Calculated properties

* 4H-SiC (P63mc, #186), Ti_Si–P_C center, 4H polytype, charge 0, Cs but nearly C3v symmetry: PBEsol at r2SCAN's lattice mean P–Si distance (defect P to 3 Si neighbours) 2.162 angstrom
* zinc-blende SiGe, V_Si–P_Ge center, an ordered alloy, charge -1, C3v symmetry: PBEsol at r2SCAN's lattice (remark: the ground state's spin is unsure; another spin is lower in r2SCAN) mean bond length d_P–Si from the defect P to its 3 nearest Si atoms (64-atom host supercell, 1×1×1 k-mesh) 2.313 angstrom